Compound & Space group & Theory & Result \\
\hline
ZnGeTeO$_6$ & P312 & r²SCAN+rVV10 & ρ 6.26 g/cm^3; E$_{compound}$ − E$_{competing}$ phases 12 meV atom⁻¹; energy of cohesion 4.32 eV/atom \\
Ni12Pt3Al & P4/mmm & r²SCAN & maximum atomic magnetic moment μ$_{max}$ 0.92 μB; saturation magnetization 0.57 T; absolute value of the spin polarization at E$_F$ 68 %; energy of the lowest non-ferromagnetic order relative to the ferromagnetic state 7 meV per magnetic atom \\
ReB$_3$ & P$\bar{6}$m2 & r²SCAN & E$_{form}$ -0.32 eV/atom \\
Cu$_2$ZrSe$_2$S & C2/m & r²SCAN & G 24 GPa; Young modulus 63 GPa \\
Ir$_{16}$ZnSi$_{15}$ & Cm & r²SCAN & incompressibility 228 GPa \\
KLiTe & P4/nmm & r²SCAN & ρ 3.20 g/cm^3; E$_{compound}$ − E$_{competing}$ phases -57 meV atom⁻¹; energy of cohesion 2.83 eV/atom \\
Hf$_5$CrSb$_2$ & I4/mcm & r²SCAN & ρ 11.84 g/cm^3; E$_{compound}$ − E$_{competing}$ phases 16 meV atom⁻¹; energy of cohesion 5.45 eV/atom; D(E$_F$) 0.60 per eV per atom \\
LiSi$_2$N$_3$ & Cmc2$_1$ & evGW0 from r²SCAN & minimum direct band gap (evGW0) 8.09 eV \\
Mg$_3$Te$_2$Se & Cc & r²SCAN & incompressibility 41 GPa \\
ScTa$_5$C$_5$ & C2/m & r²SCAN & G 178 GPa; Young modulus 440 GPa \\
Mg$_4$V$_2$O$_9$ & P$\bar{3}$c1 & r²SCAN+U & incompressibility 169 GPa \\
Fe$_2$Ni$_5$Ga & Cmmm & r²SCAN & r.m.s. velocity on the Fermi surface 4.02 10⁵ m/s; plasma frequency ω$_p$ along a 5.05 eV; ω$_p$ (E ∥ b) 5.15 eV; plasma frequency along the c axis 5.09 eV \\